{"compound": "4H-SiC", "space_group": "P63mc", "system": "F on C's site next to Ge on Si's site, 4H polytype, charge +3, on the C site with 4 Si at 1.88 to 1.90 Å and the Si site with 4 C at 1.89 to 1.90 Å, atom: F with 3 Si at 1.86 to 2.29 Å and 1 Ge at 2.36 Å, part of the defect", "method": "r2SCAN meta-GGA", "Bader charge of F (ground state) [e]": -0.91}